{"formula": "SnPtTe4", "sg": "P2/m", "xc": "r2SCAN+rVV10", "density of states within about 0.4 eV of the Fermi level [states/eV per atom]": 0.362}
{"formula": "TaWS4", "sg": "P-6m2", "case": "niobium substituting for tantalum, 1 in 4", "xc": "optB88-vdW", "density of states within about 0.4 eV of the Fermi level [states/eV per atom]": 0.358}
{"formula": "Ti3HfCN3", "sg": "R3m", "case": "neutral nitrogen vacancy defect (site 3 of 3), 32-atom cell", "xc": "r2SCAN meta-GGA", "density of states within about 0.4 eV of the Fermi level [states/eV per atom]": 0.359}
{"formula": "HfZr3N4", "sg": "Cmmm", "case": "bismuth substituting for hafnium, 1 in 4", "xc": "r2SCAN meta-GGA", "density of states within about 0.4 eV of the Fermi level [states/eV per atom]": 0.314}
{"formula": "α-Sn", "sg": "Fd-3m", "xc": "vdW-DF2", "density of states within about 0.4 eV of the Fermi level [states/eV per atom]": 0.186}
{"formula": "TiSnTaS6", "sg": "P3m1", "case": "neutral titanium vacancy defect, 36-atom cell", "xc": "PBE+D3(BJ)", "density of states within about 0.4 eV of the Fermi level [states/eV per atom]": 0.394}
{"formula": "millerite (NiS)", "sg": "R3m", "case": "neutral sulfur vacancy defect, 30-atom cell", "xc": "r2SCAN meta-GGA", "density of states within about 0.4 eV of the Fermi level [states/eV per atom]": 0.512}
{"formula": "Hf3Ni2Si3", "sg": "Cmcm", "xc": "DFT (PBE)", "density of states within about 0.4 eV of the Fermi level [states/eV per atom]": 0.483}
{"formula": "Si2GeSn", "sg": "P3m1", "case": "gallium substituting for silicon (next to 3 Si and 1 Sn), 25% Ga", "xc": "DFT (PBE)", "density of states within about 0.4 eV of the Fermi level [states/eV per atom]": 0.226}
{"formula": "ZnZr2", "sg": "Fmmm", "xc": "PBE+D2", "density of states within about 0.4 eV of the Fermi level [states/eV per atom]": 0.934}
{"formula": "CsErS4", "sg": "P4/nbm", "xc": "DFT (PBEsol)", "remark": "not the ground state", "density of states within about 0.4 eV of the Fermi level [states/eV per atom]": 0.862, "spin polarisation near the Fermi level [%]": -77.77, "largest spin moment on one atom [μB]": 2.686}
{"formula": "Ta3Nb3C5N", "sg": "C2", "xc": "BLYP", "density of states within about 0.4 eV of the Fermi level [states/eV per atom]": 0.506}